First-principles data

Task: estimate the harmonic transition-state theory on RPBE//rev-vdW-DF2 result for *POF3 → *PF2O + *F over Rh(111) (remark: no saddle, as the path falls straight to the products; the reactant is unbound in this method, so this means little).
Answer: log10 of the forward rate coefficient in s⁻¹ at 200 °C 11.1, log10 of the forward rate coefficient in s⁻¹ at 300 °C 11.4 and log10 of the forward rate coefficient in s⁻¹ at 400 °C 11.6

Q: What does scalar-relativistic ωB97M-V give for an isolated system of one neutral manganese atom and one neutral rubidium atom (lowest electronic state found, head-on collision, by centre-of-mass energy) (remark: not checked against measurements)?
A: The distance of closest approach at 1000 eV is 0.574 Å and the distance of closest approach at 3000 eV is 0.3964 Å.

Task: estimate the PBEsol ΔSCF on r2SCAN+rVV10 geometries result for a C atom (bonded to O and Ru) of intact adsorbed tricarbonyl(2,3-dimethylbutadiene)ruthenium on bare (100) face of TiN (coverage 0.86 per nm²) (remark: its lab check passed, but had no case like this).
Answer: binding energy of the C 1s photoemission line (zero at the Fermi level, calibrated using one measured line) 286.46 eV

Q: What does harmonic transition-state theory on RPBE//rev-vdW-DF2 give for Al–H bond cleavage in adsorbed AlH on Mo(110), leaving Al* and H*?
A: The log10 of the forward rate coefficient in s⁻¹ at 200 °C is 11.6, the log10 of the forward rate coefficient in s⁻¹ at 300 °C is 11.8, the log10 of the forward rate coefficient in s⁻¹ at 400 °C is 12.0 and the common logarithm of the rate constant of the back reaction in s⁻¹ per site, at 300 °C and unit coverages is 9.3.

Task: estimate the r²SCAN result for amorphous InGaZnO4 containing an F_i defect (charge -1, as a fluoride ion, with F bonded to Zn at 1.95 Å, Ga at 2.06 Å, Zn at 2.43 Å) (remark: a learned potential made the glass).
Answer: wavenumber of the highest harmonic normal mode of the defect in a frozen host 405 cm^-1 and atoms-in-molecules (AIM) charge on that fluorine atom -0.80 e

Q: What does HSE06 give for Re on Mo's site beside O on S's site in free-standing monolayer 2H-MoS2 (remark: the spin is unsure; such sites, shapes and spins missed their lab check)?
A: The total spin magnetization for charge state -1 is 0.0 μB.

Task: estimate the HSE06 on r2SCAN geometries result for an In atom (bonded to 6 O; 3.06 Å from the defect) at interstitial H (charge -1; as H on metal; nearest metals Ga at 1.5 Å, In at 1.9 Å, In at 3.1 Å, Ga at 3.2 Å and Ga at 3.2 Å) in amorphous indium gallium oxide with an atomic In:Ga ratio of 1:1 (remark: such values missed their lab check, which had only other elements; a learned potential made the glass; usually not the lowest form at this charge).
Answer: indium-115 quadrupolar coupling C_Q 306 MHz

Task: estimate the r2SCAN+rVV10 result for a wurtzite Al0.67Sc0.33N(0001) capacitor with short-circuited Al(111) electrodes (8 cation planes thick, ordered alloy with zigzag chains of the rarer cation, fcc Al strained to fit the film, abrupt single-domain model, with 1/3 O added for each outermost cation at its top interface, polarized toward the top interface, at the interface that the polarization points toward) (remark: not checked against measurements; an electrode reconstructed).
Answer: number of contacts from film Sc to electrode Al, normalized by interface area 10.9 per nm², shortest distance from a film scandium atom to an electrode aluminum atom 3.19 Å and mean interfacial bond length between film Sc and electrode Al 3.22 Å

Task: estimate the ωB97X-D3(BJ) result for gaseous Ga(CF3)2 (name: bis(trifluoromethyl)gallium).
Answer: central atom–ligand distance d(Ga–C) 2.067 Å and θ(C–Ga–C) 112 °

Task: estimate the r2SCAN+rVV10 result for Pca2_1 Hf0.5Zr0.5O2:(Gd,Sc) with 6.25% Gd and 6.25% Sc on the cation sublattice and 3.12% charge-compensating V_O on the O sublattice (stress-free, one quasi-random Hf14Zr14Gd2Sc2O62 cell) (remark: the polar phase is strongly distorted).
Answer: mean Born dynamical charge of Gd 4.01 e, mean Born dynamical charge of Hf 5.18 e, mean Born dynamical charge of Zr 5.29 e, mean Born dynamical charge of Sc 3.96 e and mean Born dynamical charge of O -2.62 e

Q: What does PBEsol ΔSCF on r2SCAN+rVV10 geometries give for a C atom (in C2H6In; bonded to 3 H and In; one of 2 alike) of the adsorbed product of the step O-H* + InMe3 → O-InMe2* + CH4 on α-cristobalite SiO2(101) with 4.9 single silanols per nm² (coverage 0.61 per nm²) (remark: not checked against measurements; the product may have lower forms)?
A: The shift in carbon 1s binding energy from that of carbon bonded to 3 H and In in trimethylindium vapour is -0.05 eV.

Task: estimate the r²SCAN result for a Zn atom (bonded to 4 O; 2.89 Å from the defect) at interstitial H (charge -1; as H on metal; nearest metals Zn at 1.7 Å, Zn at 1.8 Å, In at 2.8 Å, Zn at 2.9 Å and Zn at 3.1 Å) in amorphous indium zinc oxide with an atomic In:Zn ratio of 1:1 (remark: not checked against measurements; a learned potential made the glass; usually not the lowest form at this charge; without the cell's charged background, about 0.2 eV higher per unit of positive charge; with the core hole its sign may differ).
Answer: initial-state zinc 1s core-electron binding energy minus its mean value in the film without defects -0.17 eV and initial-state contribution to the Zn 1s binding energy shift, referenced to the same atom with no defect present 0.00 eV

Q: What does RPBE give for the iridium interstitial in cubic cobalt disilicide (#225) (remark: not checked against measurements)?
A: The relative formation energy of Ir (most stable site = 0) under extreme Co-rich conditions, at which a native defect forms at no energy cost is 0.69 eV, the relative formation energy of Ir (most stable site = 0) under extreme Si-rich conditions, at which a native defect forms at no energy cost is 1.60 eV and the relative formation energy of Ir (most stable site = 0) at chemical potentials midway between the two limits is 1.14 eV.

Q: What does r2SCAN-D4//ωB97X-D3(BJ) give for the gas-phase dissociative electron attachment e⁻ + Zr(NMe2)(OH) → Zr(OH)⁻ + NMe2 (remark: not checked against measurements; a ground state's spin is unsure)?
A: The thermodynamic threshold (T = 0 K) is 3.12 eV.

Task: estimate the r2SCAN+rVV10 with HSE06 band edges result for the arsenic interstitial in zinc blende indium monoantimonide (#216) (with the pure elements as reservoirs) (remark: an unsure finite-size correction; a lower state may be missing; not checked against measurements).
Answer: midgap formation energy 1.95 eV and thermodynamically stable charge state at EF = E_VBM + Eg/2 1 e

Task: estimate the HSE06 (relaxed in HSE06) result for interstitial hydrogen in amorphous indium gallium oxide (In:Ga = 1:5) (remark: a learned potential made the glass; not checked against measurements; the RPA puts such levels lower in energy).
Answer: standard deviation σ of the site-resolved (+1/-1) charge-state transition levels (hydride centers only at charge -1) 0.19 eV